Computed values

Q: What does rev-vdW-DF2 give for Ru in place of one Ta atom 3.3 Å below the Si-terminated TaSi2(10-12) surface?
A: The d_min(Ru–Ta) is 3.14 angstrom.